r2SCAN gives substitutional boron adjacent to the nickel interstitial in elemental silicon (Si) (total magnetic moment 1 μB for q = 0 and 0 μB for q = -1) (remark: one vibration describes it poorly; from an extrapolated curve; such values missed their lab check) a Huang Rhys factor (charge 0, from the geometry of charge -1) of 13.
HSE06 on r²SCAN geometries predicts that an H atom (neighbours Zn at 1.66 Å (which has 3 O), Zn at 1.73 Å (3 O); nearest O at 2.49 and 2.51 Å) at interstitial H (charge -1; as H on metal; nearest metals Zn at 1.7 Å, Zn at 1.7 Å, Ga at 2.2 Å, In at 2.8 Å and In at 3.0 Å) in a-InGaZnO4 (remark: such values missed their lab check, which had only other elements; a learned potential made the glass; usually not the lowest form at this charge) has a quadrupole coupling C_Q of ²H of 0.056 MHz and a field-gradient asymmetry η of 0.26.
PBEsol ΔSCF on r²SCAN+rVV10 geometries gives an N atom (in C6H19N3Sb; bonded to 2 C and Sb) of reacted Sb(NMe2)3 (turned into C6H19N3Sb (with H from the slab, on O)) on α-cristobalite SiO2(101) with 4.9 Q³ silanols/nm² (adsorbate coverage of 0.61 per nm²) (remark: its lab check passed, but had no case like this; other products may be lower; less sure, as electrons probably drifted into a level that the hole pulls down) a core-level N 1s binding energy (from the vacuum level of the adsorbate-free surface, calibrated to one measured line) of 403.48 eV.
DD-PBE0 gives interstitial molecular O2 in amorphous indium zinc oxide (In:Zn = 1:3) (at a site beside a void where it rests at charge 0 as a triplet O2 molecule, with O bonded to Zn at 2.23 Å, and O bonded to In at 2.48 Å) (remark: a learned potential made the glass; not checked against measurements, and a related check on crystals missed; one site in one model) a transition level below conduction band (0/-2) of 0.99 eV, a transition level below conduction band (0/-1) of 1.52 eV and a transition level below conduction band (-1/-2) of 0.47 eV.
harmonic transition-state theory on r²SCAN+rVV10//rev-vdW-DF2 predicts that breakdown of CoH(PF3) already adsorbed on Co/Si-terminated CoSi(100) into CoH* and PF3* (remark: the same calculation in rev-vdW-DF2 missed its lab check on barriers; the energy of spin polarization is rev-vdW-DF2's; no saddle, as the path falls straight to the products; the slab's lower magnetic state isn't used) has a log10 of the forward rate constant in s⁻¹ (200 °C) of 11.7, a log10 of the forward rate constant in s⁻¹ (300 °C) of 11.8, a log10 of the forward rate constant in s⁻¹ (400 °C) of 11.8 and a log10 of the backward rate constant in s⁻¹ (300 °C, per site at unit coverages) of 12.2.
r2SCAN predicts that an interstitial N2 in amorphous InGaZnO_x (In:Ga:Zn = 3:2:1) (charge 0, as an N2 molecule, with N bonded to no metal, and N bonded to In at 2.49 Å) (remark: a learned potential made the glass) has a N-N bond length of 1.100 Å, a highest harmonic wavenumber of the defect's atoms, with the host held of 2317 cm-1 and a mean Bader charge of that N of -0.07 e.
r2SCAN predicts that slip by 1/3[-1-123] on (11-22) in hafnium metal (Hf) (P63/mmc) has a slip vector length of 5.975 Å.
r²SCAN with HSE06 band edges predicts that interstitial Pt in rhombohedral LaAlO3 (R-3c) (in the growth that favours it most, with chemical potentials relative to the elements of 0 eV for Pt) (remark: a lower state may be missing; the defect may not keep this charge in a larger cell; an unsure finite-size correction; not checked against measurements) has a formation energy with Fermi level at valence band top (charge +4) of 2.50 eV.
rev-vdW-DF2 on r²SCAN+rVV10 geometries gives one CO molecule in a-C:H (36 at.% H, C96H54) (at the minimum-energy site of one simulation cell, centre 2.67 Å from the closest atom of the guest-free glass, closest contact O···H = 2.52 Å) (remark: not checked against measurements; the glass is a bond-switching model; for the intact gas, which may also react with the glass) a solution energy (from the free gas, negative if bound) of -0.35 eV.
scalar-relativistic r²SCAN gives an isolated pair of neutral Kr and Lu atoms (lowest electronic state found, relative to the separate atoms) (remark: not checked against measurements) an interaction energy (0.8 Å apart) of 530.3 eV, an interaction energy (0.9 Å apart) of 331.9 eV, an interaction energy (1 Å apart) of 212.9 eV, an interaction energy (1.1 Å apart) of 140.1 eV, an interaction energy (1.2 Å apart) of 93.96 eV and an interaction energy (1.3 Å apart) of 64.00 eV.
transition-state theory on ωB97M-V//r²SCAN+rVV10 gives the reaction O-H* + Hf(NMe2)4 → O-Hf(NMe2)3* + HNMe2 (Hf(NMe2)4 = tetrakis(dimethylamido)hafnium) at a full inhibitor layer of ethanol (bound by EtOH + OH* → C2H5O* + H2O; 5.4 per nm²) on amorphous Al2O3 with 7.2 OH per 100 Å² of surface (1.11 nm² slab cell, gas phase at 10 Pa) (remark: not checked against measurements; a surface atom is drawn up, over an unknown barrier; from a constrained structure, not a true saddle; one patch of a glass that a learned potential made; the slab has a lower form; the top may be a constrained point on the way into the layer; with estimated vibrations) a log10 of the rate constant of the reaction from the adsorbed state in s⁻¹ (250 °C) of -2.2.
optB88-vdW//r²SCAN+rVV10 predicts that the reaction O-H* + HfCl4 → O-HfCl3* + HCl at a full inhibitor layer of butanethiol (bound by BuSH + OH* → C4H9S* + H2O; 3.3 per nm²), less one molecule per cell, on amorphous HfO2 with 6.7 OH per nm² (1.19 nm² cell) (remark: not checked against measurements; one patch of a glass that a learned potential made) has a reaction energy (from the separated reactants to the adsorbed products) of -1.20 eV.
ωB97M-V//ωB97X-D3(BJ) gives the gas-phase dissociative electron attachment e⁻ + ZnCl(acac) → Zn(acac) + Cl⁻ (acac: acetylacetonato) (remark: not checked against measurements) a thermochemical threshold energy at 0 K of 1.04 eV.
r2SCAN gives a Si dangling bond (backed by three Si) near the interface of HfO2/SiO2 on Si(001) (0.4 Å into the Si from interface 1, the upper (001) face of Si against SiO2, total charge +1, reaction: Si-H + H in a bond of the channel → bare Si + H2) (remark: one path at one site in one model; only H's modes are counted; the same calculation in HSE06 missed its lab check) a zero-point correction to the forward barrier (with hydrogen) of -0.061 eV, a zero-point correction to the forward barrier (with deuterium) of -0.043 eV, a zero-point correction to the reverse barrier (with hydrogen) of 0.001 eV, a zero-point correction to the reverse barrier (with deuterium) of 0.000 eV, a zero-point correction to the reaction energy (with hydrogen) of -0.061 eV and a zero-point correction to the reaction energy (with deuterium) of -0.043 eV.
rev-vdW-DF2 gives the elementary step CHC* + O* → C2* + OH* on Ru(0001) a C-H distance in the transition state (breaking bond) of 1.44 Å, a H-O distance in the transition state (forming bond) of 1.22 Å, a magnitude of the transition state's imaginary frequency (rigid slab) of 1492 cm-1, a net Bader charge on the adsorbate in the transition state of -1.41 e and a zero-point correction to the forward barrier of -0.15 eV.
r²SCAN+rVV10 gives the reaction NH2(surface) + HCl(g) → Cl(surface) + NH3(g) on β-Si3N4(0001) with 6.0 NH2 and 6.0 NH per nm², after replacing 0.7 NH2 per nm² by Cl (1.50 nm² cell) (remark: not checked against measurements) a mean reaction energy (from zero up to this coverage) of -0.45 eV.